Simulation summary

We ran r²SCAN+rVV10 on a hexagonal Hf$_{2}$S (0001)/α-Cr$_{2}$O$_{3}$ (0001) stack and found that its shortest interatomic distance across the interface is 2.19 angstrom and its interface dipole Δ is 2.24 eV.

We ran r²SCAN+rVV10 on a hexagonal Zr$_{5}$Ge$_{3}$ (10$\bar{1}$0)/monoclinic YTaO$_{4}$ (001) stack and found that its shortest interatomic distance across the interface is 2.19 angstrom and its interface dipole Δ is -0.32 eV.

We ran r²SCAN+rVV10 on a cubic ScPt$_{3}$ (110)/orthorhombic Sr$_{2}$Nb$_{2}$O$_{7}$ (010) stack and found that its shortest interatomic distance across the interface is 2.06 angstrom and its interface dipole Δ is -0.17 eV.

When P4/mmm CoPt(100) on Fm-3m ZrO2(110) is calculated with r²SCAN+rVV10, the shortest interatomic distance across the interface is 1.93 angstrom and the interface dipole Δ is 1.31 eV.

We ran r²SCAN+rVV10 on a rhombohedral B$_{13}$C$_{2}$ (01$\bar{1}$2)/cubic ZnS (110) stack and found that its shortest interatomic distance across the interface is 1.92 angstrom and its interface dipole Δ is -0.04 eV.

When a body-centered tetragonal In (110)/tetragonal Sr$_{3}$SiO$_{5}$ (101) stack is calculated with r²SCAN+rVV10, the shortest interatomic distance across the interface is 2.08 angstrom and the interface dipole Δ is 1.24 eV.

We ran r²SCAN+rVV10 on a B$_{27}$-TiB (101)/cubic Mg$_{2}$Ge (111) stack and found that its shortest interatomic distance across the interface is 2.23 angstrom and its interface dipole Δ is 1.12 eV.

When a hexagonal FeSn (0001)/cubic CdTe (111)B stack is calculated with r²SCAN+rVV10, the shortest interatomic distance across the interface is 2.55 angstrom and the interface dipole Δ is -0.34 eV.

When Pm-3m NbRh3(111) on P63/mmc MoTe2(0001) is calculated with r²SCAN+rVV10, the shortest interatomic distance across the interface is 2.58 angstrom and the interface dipole Δ is 0.74 eV.

When a rhombohedral Ni$_{3}$Se$_{2}$ (01$\bar{1}$2)/rhombohedral SrZrN$_{2}$ (10$\bar{1}$4) stack is calculated with r²SCAN+rVV10, the shortest interatomic distance across the interface is 2.89 angstrom and the interface dipole Δ is 1.72 eV.

When a hexagonal Cr$_{2}$AlC (0001)/orthorhombic Si$_{2}$N$_{2}$O (100) stack is calculated with r²SCAN+rVV10, the shortest interatomic distance across the interface is 1.98 angstrom.

When a bcc Ta (100)/rhombohedral TlBiTe$_{2}$ (10$\bar{1}$4) stack is calculated with r²SCAN+rVV10, the shortest interatomic distance across the interface is 2.82 angstrom and the interface dipole Δ is 0.06 eV.